Calculated properties

Experiment gives unstrained InSe (rhombohedral, R3m) a band gap of 1.32 eV (indirect). According to evGW@r²SCAN, γ-InSe (R3m) (+3.38% shear deformation between [11̄00] and [112̄0]) has a calculated band gap of 1.52 eV.

According to DFT (LDA), the hafnium vanadium tungsten oxide HfV₂WO₁₀ (P4) (remark: doubtful) has an electron effective mass of 1.04 m_e.

According to r²SCAN+SOC, the yttrium magnesium boride YMgB₄ (P6/mmm) (m/n superlattice, m = 2, n = 2) has a formation energy of -0.37 eV/atom.

According to DFT-PBEsol, Ba₄N₂FCl (R3̄m) has an electron effective mass of 0.58 m_e.

According to DFT-PBEsol, the lanthanum molybdenum nitride LaMoN₃ (Pmc2₁) (uniaxial strain ε = +1.6% along [010]) has a lowest optical phonon at the zone centre (negative if imaginary) of -75.35 cm⁻¹.

At the DFT-PBEsol level, Cd4HgTe5 (I-4) shows a volume of 34.2 Å³/atom.

At the rVV10 level, Hf₂H₄Se₃S (Cm) (remark: doubtful: the differences between the cells may be largely numerical noise or rounding) shows a highest zone-centre vibration of the computed cell of 4276 cm⁻¹.

At the DFT-PBEsol level, RbInPH (P6₃mc) (remark: doubtful) shows a static dielectric constant of 10.1.

At the OFR2 level, In₃AlNP₃ (Cm) (+5.4% shear deformation between [001] and [010]) shows a calculated band gap of 0.00 eV.

At the DFT-PBEsol level, K₃Sc₃TeSe₅ (Cm) (remark: doubtful) shows an electron effective mass of 0.64 m_e.

According to DFT (LDA), RbPdO₆Br (P312) (at the lattice parameters of CsPdO₆Br) (remark: without LO-TO splitting) has a highest zone-center phonon of 663 cm-1.

At the DFT-PBEsol level, Heusler VNi2Sn (Fm-3m) shows a magnetic moment of 0.15 μB/atom.

At the HSE12 level, Mo₂Co₃Ag intermetallic (P6̄m2) shows a calculated band gap of 0.00 eV.

At the DFT (r2SCAN) level, the rubidium thallium niobium selenide RbTl₂NbSe₄ (I4̄2m) (at a pressure of 1 GPa) (remark: without LO-TO splitting) shows a highest zone-center phonon of 315 cm-1.

According to GW (G0W0@r²SCAN), the silver cadmium oxide Ag₂CdO₄ (I4₁/a) has a calculated smallest direct gap of 1.840 eV.

According to HSE12, the strontium platinum oxide Sr₂PtO₄ (Imma) has a calculated band gap of 3.15 eV.

According to DFT-PBEsol, the lithium scandium carbide LiScC (F4̄3m) (uniaxial strain ε = -2% along [111]) (remark: doubtful) has a static dielectric constant of 18.6.

According to DFT (LDA), Sn₂AsS (R3̄m) has a volume of 22.7 Å³/atom.

According to DFT (r2SCAN), the actinium lutetium oxide AcLu₃O₆ (Cm) has a shear modulus (Hill average) of 48.62 GPa, a Young's modulus (Hill average) of 131.2 GPa, a highest zone-centre vibration of the computed cell of 612.9 cm⁻¹, an energy of mixing from Ac2O3 and Lu2O3 in the P-3m1 structure of 43.17 meV/atom, a Poisson's ratio (Hill average) of 0.349 and a longitudinal speed of sound in a polycrystal of 4.602 km/s.

According to PET-OMat-S (machine-learned potential), the yttrium indium nitride YIn₄N₅ (I4̄m2) (remark: without LO-TO splitting) has a highest zone-center phonon of 578 cm-1.

According to PBEsol+D3(BJ), the copper sulfide CuS (P6₃mc) has a density of states within about 0.4 eV of the Fermi level of 0.779 states/eV per atom.

At the DFT-PBEsol level, VCo₃Al₂ intermetallic (P4/mmm) (uniaxial strain ε = -2.4% along [001]) shows a density of states within about 0.2 eV of the Fermi level of 0.802 states/eV per atom, a spin polarisation near the Fermi level of 67.15 %, a largest spin moment on one atom of 0.678 μB, an energy relative to the unstrained cell of 3.577 meV/atom and a uniaxial stress, positive in tension of -3.698 GPa.

According to hybrid DFT (HSE06), CsKCaBrI3 (Imm2) (on the lattice of CsRbCaBrI3) has a calculated band gap of 4.67 eV.

According to DFT (LDA), Sc3Ir2Ga (P4/mmm) (remark: doubtful) has a density of states within about 0.2 eV of the Fermi level of 0.353 states/eV per atom.

According to PET-MAD-S 1.6 (machine-learned potential), BaPH (R3m) has a shear modulus (Hill average) of 21.70 GPa, a Young's modulus (Hill average) of 54.18 GPa, an elastic constant C11 of 67.19 GPa, an elastic constant C12 of 22.94 GPa, an elastic constant C13 of 23.45 GPa and an elastic constant C33 of 51.46 GPa.

At the SevenNet-0 (machine-learned potential) level, LiAcPH (P4/nmm) shows a shear modulus (Hill average) of 29.54 GPa, a Young's modulus (Hill average) of 76.05 GPa, an elastic constant C11 of 110.7 GPa, an elastic constant C12 of 29.02 GPa, an elastic constant C13 of 49.79 GPa and an elastic constant C33 of 65.56 GPa.

According to rVV10, Ta₃TeS (Cmcm) has a volume of 21.7 Å³/atom.

At the mBEEF level, Au3Hg2 (I4/mmm) (remark: doubtful: it includes the strain energy of another functional's geometry) shows a formation energy of 0.13 eV/atom.

According to hybrid DFT (HSE06), ordered Hf₀.₅Zr₀.₅RuBi (P4̄m2) (at the lattice parameters of HfZrRu₂Sb₂) has a calculated band gap of 0.00 eV.

At the MACE-MPA-0 (machine-learned potential) level, CrIr₅ intermetallic (Cmmm) (remark: without LO-TO splitting) shows a highest zone-center phonon of 219 cm-1.

At the DFT (r2SCAN) level, the thallium cadmium fluoride Tl₂CdF₄ (I4/mmm) (at the lattice parameters of Tl₂ZnF₄) shows a mean distance to the nearest neighbour of 2.262 Å and a mean distance from the Cd site to its 6 nearest neighbours of 2.130 Å.

According to DFT-PBEsol, CoIrAg intermetallic (I4mm) has a magnetic moment of 0.56 μB/atom.